Computed values

AuCu2Al (P21/m, #11); DFT-PBEsol; near-Fermi-level density of states (DOS, window half-width ≈ 0.2 eV): 0.269 states/eV per atom; energy relative to the P4/mmm phase: 29.22 meV per atom
TaNiSi2 (Cmcm, #63); optB86b-vdW; near-Fermi-level density of states (DOS, window half-width ≈ 0.2 eV): 0.479 states/eV per atom